Simulation summary

[r2SCAN] BaFe4Sb12 [No. 204]: formation energy = -0.1 eV per atom
[r²SCAN+rVV10] Ag2VO4 [No. 121]: formation energy = -1.3 eV per atom
[r2SCAN] SnGeOs2S2 [No. 6]: formation energy = -0.2 eV per atom
[r2SCAN] HfPdAu2 [No. 31]: formation energy = -0.6 eV per atom
[LDA] Th2Zn [No. 140]: formation energy = -0.1 eV per atom
[r2SCAN] NaCa3Cd4 [No. 123]: formation energy = -0.3 eV per atom
[vdW-DF-cx] SrCaCu2O4 [No. 123]: formation energy = -1.9 eV per atom
[HSE06+D3] Ga(NH3)F3 [No. 39]: formation energy = -1.7 eV per atom
[HSE06] Hg2CdP2 [No. 24]: formation energy = 0.1 eV per atom
[r2SCAN] YZrSi [No. 129]: formation energy = -0.7 eV per atom
[r²SCAN+U] Ni2CoMnO6 [No. 146]: formation energy = -1.3 eV per atom
[r2SCAN] gugiaite (Ca2BeSi2O7): formation energy = -3.2 eV per atom
[PBEsol] LiBeSi [No. 194]: formation energy = 0.0 eV per atom
[r2SCAN] Lu2TlC [No. 194]: formation energy = -0.6 eV per atom
[r²SCAN+rVV10] Li2BiInTe4 [I-42m]: formation energy = -0.5 eV per atom
[r2SCAN] NaScRhH6 [No. 216]: formation energy = -0.4 eV per atom